Within DFT-LDA, a CdSn3Se4(10-10) slab (space group R-3m) (3.6 Å thick) (remark: doubtful: it includes the strain energy of another functional's geometry) is found to have a surface energy of 0.5 J/m².

The (100) surface of InAl4P2As3 (space group Imm2) (8.0 Å film) was studied in optB86b-vdW (remark: doubtful: it includes the strain energy of another functional's geometry), where its surface energy equals 0.9 J/m².

The (100) surface of Ta2NbGa2 (space group P4/mbm) (10.3 Å film) was studied in HSE06 hybrid DFT (remark: doubtful: it includes the strain energy of another functional's geometry), where its surface energy equals 2.9 J/m².

an YIr3(100) slab (space group C2/m) (12.9 Å thick) was studied in DFT (PBEsol), where its surface energy equals 2.2 J/m².

Within HSE06 hybrid DFT, the (110) surface of PtPd8As2 (space group C2/m) (7.7 Å film) (remark: doubtful: it includes the strain energy of another functional's geometry) is found to have a surface energy of 1.3 J/m².

Within HSE06 hybrid DFT, a Cd4ZnO5(11-20) slab (space group R3m) (7.0 Å thick) (remark: doubtful: it includes the strain energy of another functional's geometry) is found to have a surface energy of 0.7 J/m².

a KCuTe(11-20) slab (space group P63/mmc) (4.4 Å thick) was studied in HSE06 hybrid DFT, where its surface energy equals 0.3 J/m².

Within r2SCAN+SOC, a MgCdZn3Te5(100) slab (space group Imm2) (8.8 Å thick) (remark: doubtful: it includes the strain energy of another functional's geometry) is found to have a surface energy of 0.3 J/m².

Within r2SCAN+SOC, a TiAgZnIn(110) slab (space group P4mm) (6.3 Å thick) (remark: doubtful: it includes the strain energy of another functional's geometry) is found to have a surface energy of 1.2 J/m².

The (11-20) surface of NiCuAl2 (space group R3m) (6.8 Å film) was studied in r2SCAN+rVV10, where its surface energy equals 1.6 J/m².

Within DFT (PBEsol), a ScCoTiSi2(010) slab (space group C2/m) (5.8 Å thick) is found to have a surface energy of 2.4 J/m².

The (110) surface of TaNb4Mo5 (space group P4/mmm) (9.0 Å film) was studied in r2SCAN+SOC (remark: doubtful: it includes the strain energy of another functional's geometry), where its surface energy equals 2.7 J/m².